Relaxed structures from a DFT study of AlCl3 adsorbed on Al/Ir-terminated IrAl(110) precovered with 15.6 Ir per nm²

They can include metastable forms and reference structures, such as a clean host or a free molecule. Learned potentials proposed many of the starting structures, and made any amorphous part.

A slab (Al33Cl3Ir48), relaxed in rev-vdW-DF2 with the first 32 atoms held:
84
Lattice="10.4141 0 0 -3.4714 9.8185 0 0 0 25" pbc="T T F"
Ir 0.868 1.227 6
Al 3.471 1.227 6
Ir 6.075 1.227 6
Al 8.678 1.227 6
Al 0 3.682 6
Ir 2.603 3.682 6
Al 5.207 3.682 6
Ir 7.81 3.682 6
Ir -0.868 6.136 6
Al 1.736 6.136 6
Ir 4.339 6.136 6
Al 6.943 6.136 6
Al -1.736 8.591 6
Ir 0.868 8.591 6
Al 3.471 8.591 6
Ir 6.075 8.591 6
Al 0 0 8.126
Ir 2.603 0 8.126
Al 5.207 0 8.126
Ir 7.81 0 8.126
Ir -0.868 2.455 8.126
Al 1.736 2.455 8.126
Ir 4.339 2.455 8.126
Al 6.943 2.455 8.126
Al -1.736 4.909 8.126
Ir 0.868 4.909 8.126
Al 3.471 4.909 8.126
Ir 6.075 4.909 8.126
Ir -2.603 7.364 8.126
Al 0 7.364 8.126
Ir 2.603 7.364 8.126
Al 5.207 7.364 8.126
Ir 0.873 1.228 10.222
Ir 6.07 1.226 10.207
Al -1.739 8.592 10.216
Ir 0.846 8.581 10.225
Al 3.448 8.559 10.198
Ir 6.051 8.583 10.22
Al 3.473 1.237 10.274
Al 8.692 1.245 10.259
Al 0.037 3.682 10.269
Ir 2.63 3.673 10.272
Al 5.229 3.668 10.258
Ir 7.838 3.687 10.262
Ir -0.85 6.137 10.263
Al 1.745 6.11 10.254
Ir 4.353 6.127 10.251
Al 6.962 6.138 10.25
Ir 4.189 9.805 12.238
Ir 2.491 0.049 12.334
Ir 6.11 4.905 12.304
Ir -2.616 7.418 12.297
Ir 2.565 7.359 12.297
Al 6.801 9.771 12.344
Ir -0.733 2.434 12.358
Ir 4.449 2.429 12.372
Al 7.088 2.475 12.449
Al -1.642 4.907 12.447
Ir 0.937 4.867 12.381
Al 1.584 9.764 12.351
Al 3.556 4.901 12.467
Al -0.019 7.371 12.47
Al 5.2 7.364 12.458
Al 1.897 2.531 12.616
Ir 6.178 0.98 14.278
Ir 0.903 1.017 14.357
Ir 8.771 0.848 14.477
Ir 7.829 5.914 14.53
Ir 1.345 8.358 14.467
Ir 3.965 8.383 14.497
Ir 6.555 8.368 14.477
Ir 6.507 3.648 14.582
Ir 9.08 3.586 14.632
Ir 2.635 5.942 14.564
Ir 5.204 5.946 14.574
Ir -0.035 5.974 14.594
Ir -1.243 8.371 14.559
Ir 3.587 0.878 14.682
Ir 3.877 3.633 14.662
Ir 1.287 3.722 14.844
Al 1.89 0.905 16.674
Cl 4.126 1.008 17.083
Cl 1.307 3.034 17.199
Cl -2.476 9.348 18.012

A slab (Al33Cl3Ir48), relaxed in rev-vdW-DF2 with the first 32 atoms held:
84
Lattice="10.4141 0 0 -3.4714 9.8185 0 0 0 25" pbc="T T F"
Ir 0.868 1.227 6
Al 3.471 1.227 6
Ir 6.075 1.227 6
Al 8.678 1.227 6
Al 0 3.682 6
Ir 2.603 3.682 6
Al 5.207 3.682 6
Ir 7.81 3.682 6
Ir -0.868 6.136 6
Al 1.736 6.136 6
Ir 4.339 6.136 6
Al 6.943 6.136 6
Al -1.736 8.591 6
Ir 0.868 8.591 6
Al 3.471 8.591 6
Ir 6.075 8.591 6
Al 0 0 8.126
Ir 2.603 0 8.126
Al 5.207 0 8.126
Ir 7.81 0 8.126
Ir -0.868 2.455 8.126
Al 1.736 2.455 8.126
Ir 4.339 2.455 8.126
Al 6.943 2.455 8.126
Al -1.736 4.909 8.126
Ir 0.868 4.909 8.126
Al 3.471 4.909 8.126
Ir 6.075 4.909 8.126
Ir -2.603 7.364 8.126
Al 0 7.364 8.126
Ir 2.603 7.364 8.126
Al 5.207 7.364 8.126
Ir 0.86 1.236 10.209
Ir 6.07 1.234 10.213
Ir 4.353 6.133 10.244
Al -1.75 8.585 10.213
Ir 0.849 8.577 10.226
Al 3.458 8.573 10.193
Ir 6.055 8.588 10.231
Al 3.471 1.237 10.263
Al 8.691 1.238 10.256
Al 0.027 3.677 10.272
Ir 2.62 3.67 10.261
Al 5.223 3.672 10.265
Ir 7.833 3.685 10.263
Ir -0.855 6.135 10.264
Al 1.74 6.113 10.267
Al 6.958 6.138 10.254
Ir 2.464 0.023 12.254
Ir 7.682 0.008 12.265
Ir 6.106 4.908 12.315
Ir -2.612 7.406 12.314
Ir 2.592 7.398 12.29
Ir -0.759 2.427 12.361
Ir 4.414 2.422 12.379
Ir 0.926 4.837 12.385
Al -1.659 4.915 12.44
Al 3.535 4.898 12.389
Al 1.593 9.775 12.351
Al 6.808 9.8 12.397
Al 7.067 2.483 12.455
Al 0.007 7.362 12.47
Al 5.22 7.365 12.454
Al 1.869 2.486 12.614
Ir 6.195 1.005 14.302
Ir 1.012 0.94 14.4
Ir 2.736 5.907 14.52
Ir -1.184 8.379 14.527
Ir 1.397 8.385 14.481
Ir 4.001 8.357 14.473
Ir 6.603 8.366 14.491
Ir 3.627 0.828 14.64
Ir 8.75 0.875 14.582
Ir -1.253 3.658 14.612
Ir 6.616 3.685 14.609
Ir 0.07 5.994 14.612
Ir 5.291 5.964 14.608
Ir 7.922 5.965 14.563
Ir 4.025 3.659 14.707
Ir 1.372 3.721 14.82
Cl 10.073 0.863 16.516
Al 3.526 2.181 16.661
Cl 1.653 3.29 17.241
Cl 4.649 1.848 18.413

A slab (Al33Cl3Ir48), relaxed in rev-vdW-DF2 with the first 32 atoms held:
84
Lattice="10.4141 0 0 -3.4714 9.8185 0 0 0 25" pbc="T T F"
Ir 0.868 1.227 6
Al 3.471 1.227 6
Ir 6.075 1.227 6
Al 8.678 1.227 6
Al 0 3.682 6
Ir 2.603 3.682 6
Al 5.207 3.682 6
Ir 7.81 3.682 6
Ir -0.868 6.136 6
Al 1.736 6.136 6
Ir 4.339 6.136 6
Al 6.943 6.136 6
Al -1.736 8.591 6
Ir 0.868 8.591 6
Al 3.471 8.591 6
Ir 6.075 8.591 6
Al 0 0 8.126
Ir 2.603 0 8.126
Al 5.207 0 8.126
Ir 7.81 0 8.126
Ir -0.868 2.455 8.126
Al 1.736 2.455 8.126
Ir 4.339 2.455 8.126
Al 6.943 2.455 8.126
Al -1.736 4.909 8.126
Ir 0.868 4.909 8.126
Al 3.471 4.909 8.126
Ir 6.075 4.909 8.126
Ir -2.603 7.364 8.126
Al 0 7.364 8.126
Ir 2.603 7.364 8.126
Al 5.207 7.364 8.126
Ir 0.866 1.238 10.213
Ir 6.066 1.231 10.216
Al 6.959 6.142 10.235
Al -1.758 8.578 10.201
Ir 0.841 8.581 10.223
Al 3.445 8.561 10.207
Ir 6.049 8.589 10.226
Al 8.691 1.244 10.263
Al 3.479 1.25 10.282
Al 0.038 3.68 10.267
Ir 2.631 3.678 10.27
Al 5.228 3.674 10.265
Ir 7.839 3.687 10.262
Ir -0.852 6.134 10.259
Al 1.749 6.118 10.254
Ir 4.347 6.131 10.252
Ir -1.016 9.808 12.242
Ir 4.181 9.815 12.247
Ir 6.12 4.937 12.292
Ir 2.558 7.355 12.317
Ir 7.786 7.399 12.315
Al 1.577 9.776 12.346
Ir -0.736 2.441 12.366
Ir 4.434 2.486 12.404
Al 7.078 2.469 12.438
Al -1.641 4.909 12.442
Ir 0.942 4.874 12.368
Al 6.79 9.781 12.37
Al 3.568 4.886 12.506
Al -0.013 7.36 12.465
Al 5.188 7.373 12.451
Al 1.9 2.507 12.591
Ir 0.972 0.96 14.327
Ir 6.163 0.959 14.301
Ir 8.767 0.855 14.502
Ir 6.479 3.631 14.545
Ir 7.807 5.904 14.534
Ir -1.246 8.364 14.514
Ir 1.344 8.352 14.485
Ir 3.961 8.383 14.501
Ir 6.54 8.36 14.49
Ir 3.581 0.812 14.615
Ir 9.031 3.59 14.623
Ir -0.045 5.944 14.586
Ir 2.616 5.874 14.572
Ir 5.182 5.957 14.555
Ir 3.895 3.532 14.819
Ir 1.241 3.666 14.793
Al 3.202 1.733 16.85
Cl 0.999 2.405 16.892
Cl 4.082 3.76 17.307
Cl 3.494 0.451 18.505

A slab (Al33Cl3Ir48), relaxed in rev-vdW-DF2 with the first 32 atoms held:
84
Lattice="10.4141 0 0 -3.4714 9.8185 0 0 0 25" pbc="T T F"
Ir 0.868 1.227 6
Al 3.471 1.227 6
Ir 6.075 1.227 6
Al 8.678 1.227 6
Al 0 3.682 6
Ir 2.603 3.682 6
Al 5.207 3.682 6
Ir 7.81 3.682 6
Ir -0.868 6.136 6
Al 1.736 6.136 6
Ir 4.339 6.136 6
Al 6.943 6.136 6
Al -1.736 8.591 6
Ir 0.868 8.591 6
Al 3.471 8.591 6
Ir 6.075 8.591 6
Al 0 0 8.126
Ir 2.603 0 8.126
Al 5.207 0 8.126
Ir 7.81 0 8.126
Ir -0.868 2.455 8.126
Al 1.736 2.455 8.126
Ir 4.339 2.455 8.126
Al 6.943 2.455 8.126
Al -1.736 4.909 8.126
Ir 0.868 4.909 8.126
Al 3.471 4.909 8.126
Ir 6.075 4.909 8.126
Ir -2.603 7.364 8.126
Al 0 7.364 8.126
Ir 2.603 7.364 8.126
Al 5.207 7.364 8.126
Ir 0.858 1.227 10.219
Ir 6.074 1.238 10.231
Ir -0.855 6.13 10.245
Al 1.755 6.138 10.24
Al 6.962 6.136 10.223
Al -1.765 8.56 10.187
Ir 0.839 8.591 10.228
Al 3.453 8.586 10.207
Ir 6.04 8.591 10.231
Al 3.484 1.248 10.287
Al 8.689 1.25 10.295
Al 0.022 3.66 10.263
Ir 2.636 3.682 10.272
Al 5.242 3.678 10.256
Ir 7.842 3.679 10.264
Ir 4.349 6.134 10.254
Ir -1.061 9.777 12.241
Ir 7.659 0.007 12.32
Ir 0.899 4.916 12.287
Ir 6.15 4.951 12.288
Ir 2.572 7.414 12.305
Ir 7.773 7.362 12.305
Ir -0.762 2.478 12.43
Ir 4.5 2.488 12.403
Al -0.017 7.359 12.449
Al 1.557 9.79 12.371
Al 6.752 9.765 12.378
Al 1.888 2.451 12.451
Al 7.105 2.483 12.522
Al -1.636 4.879 12.473
Al 3.566 4.911 12.467
Al 5.187 7.368 12.453
Ir 0.943 0.948 14.292
Ir 6.149 0.926 14.375
Ir 3.557 0.839 14.458
Ir 1.207 3.617 14.545
Ir 7.743 5.818 14.511
Ir -0.078 5.944 14.549
Ir 2.546 5.866 14.532
Ir 1.316 8.333 14.496
Ir 3.941 8.313 14.503
Ir 6.542 8.274 14.492
Ir -1.259 8.386 14.487
Ir 6.362 3.588 14.641
Ir 5.118 5.889 14.552
Ir 8.764 0.773 14.69
Ir 3.764 3.545 14.678
Ir 9.04 3.544 14.803
Al 7.614 2.25 16.561
Cl 9.154 0.591 17.079
Cl 8.874 3.993 17.292
Cl 5.947 1.856 17.827
